First-principles data

| Compound | Space group | Case | Functional | Remark | Result |
|---|---|---|---|---|---|
| InGa3P2As2 | P-4m2 | - | DD-r²SCANH | - | calculated maximum bandgap in the neighbourhood of the Fermi energy 1.595 eV; calculated gap between the highest occupied and lowest unoccupied levels 1.595 eV |
| InGa2Sb3 | Cmc21 | (110) surface, 8.6 Å film | LDA | - | surface energy γ 0.5 J/m^2 |
| potassium iron silver fluoride KFeAgF6 | C2, no. 5 | (100) surface plane, 5.9 Å thick film | optB88-vdW | - | E_vac − E_CBM 6.4 eV |
| SnGeC5Si | I-4, no. 82 | - | r²SCAN | - | E_f 0.7 eV/atom |
| magnesium iron aluminum oxide MgFeAlO4 | Imma, no. 74 | O-site N (next to 2 Al, 1 Fe and 1 Mg), 1-in-16 replacement | TASK | - | calculated maximum bandgap in the neighbourhood of the Fermi energy 0.862 eV; calculated gap between the highest occupied and lowest unoccupied levels 0.862 eV |
| barium cobalt silicide BaCoSi2 | Pmmn, no. 59 | Ba-site Sr, 1-in-8 replacement | r²SCAN | - | near-Fermi-level density of states (DOS, window half-width ≈ 0.4 eV) 0.503 states/eV per atom |
| Zr3RuRh2 intermetallic | P-3m1, no. 164 | - | r²SCAN+rVV10+SOC | - | near-Fermi-level density of states (DOS, window half-width ≈ 0.2 eV) 0.846 states/eV per atom |
| CuCd2GaTe4 | I-42m | - | LDA | doubtful: it includes the strain energy of another functional's geometry | E_f -0.3 eV/atom |